When SnHgSeTe in R3m is calculated with LDA (remark: doubtful), the density of states N(E) averaged over approximately EF ± 0.2 eV is 0.182 states/eV per atom.